At the r2SCAN level, Zr4RuCu [Cmmm] (+0.5% isotropic strain within the (100) plane) shows a longest distance from Zr to its first shell of neighbours of 3.305 Å and a strain normal to the (100) plane of -0.490 %.